crystal & symmetry & system & theory & remark & result \\
\hline
In$_5$C$_3$P & P6$_3$mc & - & HSE06 hybrid DFT & doubtful: it includes the strain energy of another functional's geometry & formation energy per atom 0.75 eV/atom \\
TiCu$_2$MgO$_4$ & I$\bar{4}$ & - & HSE06 hybrid DFT & - & formation energy per atom -2.01 eV/atom \\
SrSbS$_4$ & P$\bar{1}$ & - & DFT (PBEsol) & - & m$_e$* 0.46 mₑ \\
Ga$_5$InAsSb$_5$ & P3m1 & +2.4% uniaxial strain along [0001] & r2SCAN meta-GGA & - & a 4.319 Å; cell parameter along the c axis 21.72 Å; volumetric mass density 5.429 g/cc; avg. NN distance r$_{NN}$ 2.632 Å; minimum distance from Sb to its nearest neighbors 2.660 Å; maximum first-shell bond length around antimony 2.883 Å \\
ZrW$_2$S$_5$Te & P3m1 & - & r²SCAN+D3(BJ) & - & average volume per atom 20.4 A^3/atom \\
Sr2LaWO6 & C2/m & -1% biaxial strain in the (001) plane & DFT (PBEsol) & - & average volume per atom 14.6 A^3/atom \\
Zn$_5$Ba$_6$O$_{15}$ & R32 & - & SevenNet-0 (machine-learned potential) & without LO-TO splitting & top zone-centre optical mode 446 1/cm \\
NiMg$_2$ & Fm$\bar{3}$m & - & DFT (PBEsol) & - & DOS within ~0.2 eV of E$_F$ 0.387 states/eV per atom; mean magnitude of the group velocity on the Fermi surface 7.659 10⁵ m/s; energy difference ΔE with respect to the P6222 phase 244.8 meV per atom \\
Cd$_6$BeS$_7$ & R3 & - & DFT (PBEsol) & - & calculated E$_g$ (direct) 1.344 eV \\
Ga$_5$NiTaTi & P4/mmm & - & vdW-DF & doubtful: it includes the strain energy of another functional's geometry & formation energy per atom -0.02 eV/atom \\
NiZn$_7$ & Fm$\bar{3}$m & - & SevenNet-0 (machine-learned potential) & - & B$_0$ 100 GPa \\
potassium titanium nitride (K₂TiN₂) & P3̄m1 & - & r2SCAN meta-GGA & - & formation energy per atom -0.53 eV/atom \\